Simulation summary

Calculations on an O vacancy with 2 La in place of 2 Hf beside it near the interface of orthorhombic HfO2(100) on amorphous SiO2 (within orthorhombic-phase HfO2 at a distance of 0.3 Å from interface 1) with HISS (remark: one site in one model; involves a charge at which the stack's own anions bond to each other; the same calculation in HSE06 missed its lab check) yield a thermodynamic transition level (+2/0) with respect to the valence band maximum of orthorhombic HfO2 of 1.91 eV.
With r²SCAN, we obtain for an O atom (bonded to 2 In and 2 Zn; 3.58 Å from the defect) at an O vacancy (charge 0; the missing O was bonded to 1 In and 3 Zn; nearest metals In at 1.4 Å, Zn at 1.9 Å, Zn at 2.0 Å, Zn at 2.2 Å and Zn at 3.2 Å) in non-crystalline In–Ga–Zn oxide with [In]:[Ga]:[Zn] = 2:1:3 (remark: such values missed their lab check; a learned potential made the glass) a C_Q (e²qQ/h) of ¹⁷O of -2.87 MHz and a quadrupolar asymmetry of 0.09.
With r²SCAN, we obtain for cadmium diffusion by exchange with a vacancy in TiTaN2 in No. 141 (ordered alloy, substitutional on the N site, paired with a N vacancy) (remark: not checked against measurements) a solute–vacancy binding enthalpy at 0 K (positive when the pair is bound) of 0.36 eV.
Calculations on a carbon interstitial defect in m-ZrO2 (total spin moment of 1 μB in the -1 charge state and 0 μB in the -2 charge state, with a metastable structure in the -1 charge state) with DD-r2SCAN (remark: one charge is never the lowest (negative U); the host also self-traps holes; from an extrapolated curve; such barriers missed their lab check, and real ones can be far lower) yield a height of the crossing point above the initial-state minimum in the configuration coordinate diagram, hole capture at q = -2 of 1.80 eV.
Calculations on the decomposition of SiBrCl2* to SiCl2* and Br* on the Sc/Si-terminated (010) surface of ScSi indexed with c < a < b with optB88-vdW//rev-vdW-DF2 (remark: not checked against measurements) yield an energy change of the surface reaction, each species adsorbed on its own of -1.29 eV.
With r²SCAN, we obtain for the sodium–lithium complex (Na_{Mg}–Li_{Mg}) in MgO in No. 225 (minimum-energy configuration at every charge state) (remark: the pair may not be bound; not checked against measurements) a minimum eigenvalue of the elastic dipole tensor P(q = -2), electron chemical potential at the VBM (positive for a defect that expands the host) of 7.1 eV, a median eigenvalue of Pij for q = -2 and EF = Ev (positive = lattice expansion) of 7.2 eV and a largest elastic dipole eigenvalue at charge -2, Fermi energy at the valence-band maximum (positive if the lattice expands) of 8.0 eV.
Calculations on an N dangling bond (backed by two Si and one Al) with Se in place of the N near the interface of Si3N4 on the polar faces of Al0.25Ga0.75N (1.1 Å into the amorphous Si3N4 from interface 1, the metal face, (0001), of Al0.25Ga0.75N against Si3N4) with HSE06 (remark: one site in one model; the defect moves or rebonds away from this site) yield a total spin moment in charge state +2 of 0.00 Bohr magnetons, a minimum bond length at the Se atom (Se–Si bond), charge state +2 of 2.286 Å and an atomic charge of Se in the intrinsic atomic orbital basis, charge state +2 of -0.20 e.
Calculations on interstitial H in amorphous In-Ga oxide (In:Ga = 1:5) (180-atom sample no. 4) with r2SCAN + transition-state theory (remark: a learned potential made the glass; the activation energy is too high, to judge by measurements) yield a common logarithm of the defect's effective diffusion coefficient in cm² s⁻¹, 100 °C, EF = EC, trapping at charge -1 included of -18.2, a common logarithm of the defect's effective diffusion coefficient in cm² s⁻¹, 200 °C, EF = EC, trapping at charge -1 included of -14.6 and a common logarithm of the defect's effective diffusion coefficient in cm² s⁻¹, 300 °C, EF = EC, trapping at charge -1 included of -12.3.
With ωB97M-V/SMD//B3LYP-D4, we obtain for the aqueous cleavage of the Si-O bond of Si(CH2CH2CF3)(CH3)2-OSiH3 (a cluster model of a silylated oxide or low-k film) by H3PO4 (3 further explicit waters, etchant at 1 mol/L, direct path with no adduct) (remark: this method missed its lab check) a ΔG‡(25 °C, largest rise from reactants or any earlier minimum) of 104.2 kJ/mol, a log10 of the per-bond transition state theory rate in s⁻¹ at 25 °C in 1 M etchant of -5.5 and a log10 of the bimolecular Eyring rate constant per bond (L mol⁻¹ s⁻¹, 25 °C, dilute limit) of -5.5.
With optB88-vdW//rev-vdW-DF2, we obtain for the surface reaction CCCHO_ads → CHCC_ads + O_ads on single-crystal Ir(100) (remark: the same calculation in rev-vdW-DF2 missed its lab check) an intrinsic activation energy of the surface step, from the adsorbed reactant of 0.83 eV.
Calculations on aqueous Si-O scission with F⁻ as the etching species (SiF3-OSiH3 cluster for SiO2) (microsolvated by 4 extra waters, 1 mol/L etchant, associative route) with ωB97M-V/SMD//B3LYP-D4 (remark: this method missed its lab check; the change with temperature is unreliable) yield a ΔG‡(80 °C, largest rise from reactants or any earlier minimum) of 35.7 kJ/mol and a log10 of the per-bond transition state theory rate in s⁻¹ at 80 °C in 1 M etchant of 7.6.
With r²SCAN, we obtain for tin on the titanium site in TiN in No. 225 a Bader charge on Sn of 2.22 e, a magnetic moment on the Sn atom of 0 Bohr magnetons, a defect relaxation volume of 6.7 Å3 and a d_min(Sn-N) of 2.14 Å.